formula  symmetry  theory  mean separation ⟨d⟩ between palladium and its 4 closest neighbors [angstrom]  mean separation ⟨d⟩ between nickel and its 4 closest neighbors [angstrom]
NiPdAg2O4  P2/m, monoclinic  r²SCAN  1.995  1.867